Formula; System; Method; Shortest Fe-Fe internuclear distance in the cluster [angstrom]; Shortest adsorbate–Se(surface) distance [angstrom]; Bader net charge on the supported cluster (positive = electron-deficient) [e]; Hirshfeld net spin population N↑ − N↓ of the cluster [Bohr magnetons]; Adhesion energy of the cluster to the support, without cluster relaxation energy (positive = attractive) [eV]
adsorbed Fe6 cluster on the basal plane of monolayer 1T-PtSe2; minimum-energy piled-up or vertical arrangement; r²SCAN+rVV10; 2.32; 2.43; 1.51; 18.6; 4.32